Crystal, System, Theory, Remark, Result
tetragonal (P42/nmc) Hf0.75Zr0.25O2 with Mg on 3.12% of the cation sites and compensating vacancies on 1.56% of the O sites, "stress-free, one quasi-random Hf23Zr8MgO63 cell", r²SCAN+rVV10, -, volume per cation site 33.01 Å³
polar orthorhombic (Pca21) HfO2 with In on 6.25% of the cation sites and compensating vacancies on 1.56% of the O sites, "clamped to the polar phase's (111) plane at 0% biaxial strain, in its own lowest orientation, one quasi-random Hf30In2O63 cell", r²SCAN+rVV10, -, volume per cation site 33.31 Å³; mean in-plane stress (positive if tensile) 0.2 GPa
polar orthorhombic (Pca21) HfO2 with uncompensated vacancies on 3.12% of the O sites, "(001) film at -2% biaxial strain, Hf32O62 cell, uniform polarization reversal through the tetragonal structure", r²SCAN+rVV10, -, volume per cation site (at the transition state) 32.15 Å³; computed band gap (at the transition state) 1.68 eV
"barium-doped HfO₂, monoclinic P21/c polymorph, 6.25% cation-site substitution, 3.12% of O sites vacant as compensation", "clamped to the polar phase's (111) plane at +2% biaxial strain, in its own lowest orientation, one quasi-random Hf30Ba2O62 cell", r²SCAN+rVV10, the monoclinic phase is strongly distorted, volume per cation site 35.96 Å³; mean in-plane stress (positive if tensile) 4.9 GPa
polar Pca2₁ phase of HfO₂ with 6.25 cat.% La and compensating vacancies on 1.56% of O sites, "(111) film at -2% biaxial strain, one quasi-random Hf30La2O63 cell, lowest unconstrained path found for polarization reversal in 32 formula units", r²SCAN+rVV10, -, volume per cation site (at the transition state) 32.77 Å³; computed band gap (at the transition state) 4.17 eV
wz-GaN with a cation-site Lu concentration of 33.3%, "(0001) film at +3% biaxial strain, one quasi-random Ga32Lu16N48 cell, uniform polarization reversal through the layered hexagonal structure", r²SCAN+rVV10, -, volume per cation site (at the transition state) 24.70 Å³; c/a ratio (at the transition state) 1.379; computed band gap (at the transition state) 1.58 eV
B3-type BeO with Mg at 33.3% cation-site occupancy, "stress-free, one quasi-random Be32Mg16O48 cell", r²SCAN+rVV10, -, volume per cation site 16.57 Å³
wz-ZnS with a cation-site Ca concentration of 16.7%, "stress-free, one quasi-random Zn40Ca8S48 cell, uniform polarization reversal through the layered hexagonal structure", r²SCAN+rVV10, -, volume per cation site (at the transition state) 41.20 Å³; c/a ratio (at the transition state) 1.412; computed band gap (at the transition state) 1.94 eV
"BeO in the flat-layer P6_3/mmc-type hexagonal structure (planarity imposed), 16.7% of cation sites occupied by Mg", "stress-free, one quasi-random Be40Mg8O48 cell", r²SCAN+rVV10, -, volume per cation site 16.43 Å³; c/a ratio 1.718
N-doped Pca2₁ Hf₀.₅Zr₀.₅O₂ with N substituting on 3.12% of the anion sublattice and compensating O vacancies on 1.56% of O sites, "clamped to the polar phase's (111) plane at 0% biaxial strain, in its own lowest orientation, one quasi-random Hf16Zr16O61N2 cell", r²SCAN+rVV10, -, volume per cation site 33.66 Å³; mean in-plane stress (positive if tensile) 0.5 GPa
zinc blende Zn0.67Mg0.33O with Ce on 2.08% of the cation sites and compensating vacancies on 2.08% of the cation sites, "stress-free, one quasi-random Zn30Mg16CeO48 cell", r²SCAN+rVV10, -, volume per cation site 23.46 Å³
centrosymmetric orthorhombic (Pbcn) Hf₀.₅Zr₀.₅O₂ with Si dopants on 3.12% and Ce dopants on 3.12% of the metal sites, "stress-free, one quasi-random Hf15Zr15SiCeO64 cell", r²SCAN+rVV10, -, volume per cation site 36.17 Å³